Calculated properties

Al5Cu (P4/mmm); HISS; D(E) averaged from about 0.2 eV below to about 0.2 eV above EF: 0.303 states/eV per atom
BaHfP2(11-20) (R-3m), thickness t = 9.7 Å; mTASK; calculated Eg: 0.3 eV
DyTiGe, (001) film, about 8 Å thick, with Lu for the outermost Dy; HLE17; D(E) averaged from about 0.2 eV below to about 0.2 eV above EF: 0.561 states/eV per atom
Hf2N3Ti2(001) (C2/m), thickness t = 5.1 Å; optB88-vdW (remark: doubtful: it includes the strain energy of another functional's geometry); specific surface energy: 2.4 J/m^2
CaRuY2, thin film exposing the (110) face, approximately 10 Å thick, indexed in the ordered unit cell, with Sr on the outermost Ca sites; DFT-HSE06; vacuum work function: 2.9 eV
Zr6AlC4 (P21/m), neutral Al vacancy, 44-atom cell; DFT-r2SCAN; mean outward relaxation of the nearest neighbours around the defect: -0.114 Å; maximum host-atom displacement Δr_max: 0.263 Å
InNi6Sn (P4/mmm), Fe-on-Ni substitution (FeNi) (next to 2 In, 8 Ni and 2 Sn), substituted fraction x = 1/24; DFT-PBEsol; D(E) averaged from about 0.4 eV below to about 0.4 eV above EF: 0.970 states/eV per atom; spin polarization near EF: -22.44 %; total magnetization of the cell: 5.836 μ_B; highest spin moment of any atom: 2.761 μ_B
InGa4Sb5 (Imm2), (100) surface, 8.8 Å film; PET-OMAD-S (machine-learned potential); specific surface energy: 0.5 J/m^2